Computed values

With r2SCAN+rVV10, we obtain for a substitutionally disordered alloy of AgIn(Te$_{0.75}$Se$_{0.25}$)$_{2}$ in I$\bar{4}$2d a mean Ag–Te NN distance of 2.77 Å, a mean Ag–Se NN distance of 2.65 Å, a mean In–Te NN distance of 2.80 Å and a mean In–Se NN distance of 2.63 Å.
Calculations on a substitutionally disordered alloy of Au$_{0.492}$Pt$_{0.508}$ in Fm$\bar{3}$m with DFT-r2SCAN yield an average Au–Au nearest-neighbor distance of 2.86 Å, a mean Au–Pt NN distance of 2.86 Å and an average Pt–Pt nearest-neighbor distance of 2.82 Å.
Calculations on a substitutionally disordered alloy of Cu$_{2}$ZnSiSe$_{1.5}$S$_{2.5}$ in Pmn2$_{1}$ with DFT-r2SCAN yield a mean Cu–Se NN distance of 2.41 Å, a mean Cu–S NN distance of 2.29 Å, a mean Zn–Se NN distance of 2.45 Å, a mean Zn–S NN distance of 2.36 Å, a mean Si–Se NN distance of 2.28 Å and a mean Si–S NN distance of 2.16 Å.
With DFT-r2SCAN, we obtain for a substitutionally disordered alloy of Cu$_{2}$Cd$_{0.25}$Co$_{0.75}$SnS$_{4}$ in I$\bar{4}$2m a mean Cd–S NN distance of 2.52 Å and a mean Co–S NN distance of 2.29 Å.
With DFT-r2SCAN, we obtain for a random alloy of InTa0.25Nb0.75O4 in P2/c a mean Ta–O NN distance of 2.00 Å and a mean Nb–O NN distance of 2.01 Å.
With DFT-r2SCAN, we obtain for a substitutionally disordered alloy of LaAuGeSn (25% Sn) in P6$_{3}$mc a mean Au–Ge NN distance of 2.62 Å and a mean Au–Sn NN distance of 2.74 Å.
Calculations on a substitutionally disordered alloy of Pt(Te$_{0.24}$Se$_{0.76}$)$_{2}$ in P$\bar{3}$m1 with r2SCAN+rVV10 yield a mean Pt–Te NN distance of 2.65 Å and a mean Pt–Se NN distance of 2.53 Å.
With r2SCAN+rVV10, we obtain for a substitutionally disordered alloy of ZnTeS (37.8% S) in F$\bar{4}$3m a mean Zn–Te NN distance of 2.61 Å and a mean Zn–S NN distance of 2.38 Å.
Calculations on a random alloy of Ge0.625Fe0.375Se2 in I-42d with r2SCAN+rVV10 yield a mean Ge–Se NN distance of 2.37 Å and a mean Fe–Se NN distance of 2.33 Å.
Calculations on a substitutionally disordered alloy of SrZr$_{0.75}$Ru$_{0.25}$O$_{3}$ in Pnma with DFT-r2SCAN yield a mean Zr–O NN distance of 2.09 Å and a mean Ru–O NN distance of 2.01 Å.
With DFT-r2SCAN, we obtain for a random alloy of Ga0.923B0.077P in F-43m a mean Ga–P NN distance of 2.36 Å and a mean B–P NN distance of 2.06 Å.
With DFT-r2SCAN, we obtain for a substitutionally disordered alloy of La$_{0.375}$Sc$_{0.625}$VO$_{4}$ in I4$_{1}$/amd a mean La–O NN distance of 2.47 Å and a mean Sc–O NN distance of 2.29 Å.
With r2SCAN+rVV10, we obtain for a substitutionally disordered alloy of Hf(S$_{0.889}$Se$_{0.111}$)$_{2}$ in P$\bar{3}$m1 a mean Hf–S NN distance of 2.54 Å and a mean Hf–Se NN distance of 2.66 Å.
Calculations on a substitutionally disordered alloy of Cu$_{3}$AsS$_{0.417}$Se$_{3.583}$ in I$\bar{4}$2m with DFT-r2SCAN yield a mean Cu–S NN distance of 2.26 Å, a mean Cu–Se NN distance of 2.39 Å, a mean As–S NN distance of 2.34 Å and a mean As–Se NN distance of 2.45 Å.
Calculations on a random alloy of NiSi0.5Ge0.5 in Pnma with DFT-r2SCAN yield a mean Ni–Si NN distance of 2.35 Å, a mean Ni–Ge NN distance of 2.40 Å, an average Si–Si nearest-neighbor distance of 2.70 Å, a mean Si–Ge NN distance of 2.74 Å and an average Ge–Ge nearest-neighbor distance of 2.78 Å.
With r2SCAN+U, we obtain for a substitutionally disordered alloy of Mo$_{0.5}$Ir$_{0.5}$O$_{2}$ in P4$_{2}$/mnm a mean Mo–O NN distance of 2.02 Å and a mean Ir–O NN distance of 2.00 Å.
With DFT-r2SCAN, we obtain for a substitutionally disordered alloy of V$_{3}$Si$_{0.5}$Ga$_{0.5}$ in Pm$\bar{3}$n a mean V–Si NN distance of 2.62 Å and a mean V–Ga NN distance of 2.67 Å.
With DFT-r2SCAN, we obtain for a random alloy of ZrGe0.35Si0.65O4 in I41/a a mean Ge–O NN distance of 1.76 Å and a mean Si–O NN distance of 1.65 Å.
Calculations on a substitutionally disordered alloy of Sr$_{2.667}$Ca$_{0.333}$SiO in Pnma with r2SCAN+rVV10 yield a mean Sr–O NN distance of 2.53 Å and a mean Ca–O NN distance of 2.42 Å.
With DFT-r2SCAN, we obtain for a substitutionally disordered alloy of (Lu$_{0.9}$Sc$_{0.1}$)$_{2}$Si$_{2}$O$_{7}$ in C2/m a mean Lu–O NN distance of 2.22 Å and a mean Sc–O NN distance of 2.14 Å.
With r2SCAN+U, we obtain for a substitutionally disordered alloy of Fe$_{0.75}$In$_{0.25}$PO$_{4}$ in Cmcm a mean Fe–O NN distance of 2.05 Å and a mean In–O NN distance of 2.15 Å.
Calculations on a substitutionally disordered alloy of Sc$_{0.233}$Ti$_{0.767}$N in Fm$\bar{3}$m with DFT-r2SCAN (remark: Its Ti was calculated without spin, though such an ion may have a moment. In our three tests the state with spin was the lower, so these values may be a wrong state's) yield a mean Sc–N NN distance of 2.18 Å and a mean Ti–N NN distance of 2.13 Å.
Calculations on a substitutionally disordered alloy of Ag$_{0.746}$Al$_{0.254}$ in Fm$\bar{3}$m with DFT-r2SCAN yield an average Ag–Ag nearest-neighbor distance of 2.90 Å, a mean Ag–Al NN distance of 2.83 Å and an average Al–Al nearest-neighbor distance of 2.91 Å.
With DFT-r2SCAN, we obtain for a substitutionally disordered alloy of Sr$_{0.25}$Ca$_{0.75}$Ta$_{2}$O$_{6}$ in Pnma a mean Sr–O NN distance of 2.56 Å and a mean Ca–O NN distance of 2.49 Å.